Calculated properties

Calculations on FeNi2O3 (iron nickel oxide) (P-3m1, trigonal) with DFT (LDA) (remark: doubtful: it includes the strain energy of another functional's geometry) yield a formation energy of -0.80 eV atom⁻¹.
Calculations on Cr3V2O8 (chromium vanadium oxide) (P21, monoclinic) with PBE+U yield a formation energy of -2.33 eV atom⁻¹.
With rev-vdW-DF2, we obtain for Cl2CrGaS2 (Pmm2, orthorhombic) a formation energy of -0.94 eV atom⁻¹.
Calculations on AsCd2O6Sc (P4/mmm, tetragonal) with DFT-PBEsol yield a formation energy of -1.46 eV atom⁻¹.
Calculations on Ta2NbGe3 (tantalum niobium germanide) (P-3m1, trigonal) with WC yield a formation energy of 0.01 eV atom⁻¹.
Calculations on CGe3Pb3Sn (Cm, monoclinic) with DFT-r2SCAN yield a formation energy of 0.50 eV atom⁻¹.
Calculations on boron nitride (P-6m2, hexagonal) with rev-vdW-DF2 yield a formation energy of -1.36 eV atom⁻¹. When BN (phase not stated) is measured, the formation enthalpy is -251 kJ/mol (298 K, fluorine bomb calorimetry).
With DFT-PBE, we obtain for BiSb3STe2Se3 (Cm) (remark: doubtful: it includes the strain energy of another functional's geometry) a formation energy of -0.16 eV atom⁻¹.